compound  symmetry  case  method  remark  result
rhombohedral lanthanum iron tin oxide (La2FeSnO6)  R-3, no. 148  substitutional Y on the La site (Y_La), 1 in every 6 substituted  HSE06 hybrid DFT  not the ground state; doubtful  theoretical widest gap near the Fermi level 2.697 eV
HfSn3S6Se2  Pm  neutral Sn vacancy (next to 6 S), 24-atom cell  optB86b-vdW  -  theoretical widest gap near the Fermi level 0.408 eV; theoretical gap between filled and empty levels 0.408 eV